First-principles data

When grain boundary diffusion of Mn along the Σ5 (310)[001] symmetric tilt grain boundary in fcc Ir is calculated with DFT (r2SCAN) (remark: this method missed its lab check), the relative energy of substitutional Mn, referenced to the most stable Mn state there is 0.00 eV and the relative energy of the Mn interstitial or interstitialcy, referenced to the most stable Mn state there is 1.12 eV.
We ran DFT (r2SCAN) on Mn impurity diffusion in bulk bcc-Mo (remark: this method missed its lab check) and found that its relative energy of substitutional Mn, referenced to the most stable Mn state there is 0.00 eV and its energy difference between the substitutional Mn–vacancy pair on Mo sites and the most stable state of Mn there is 2.98 eV.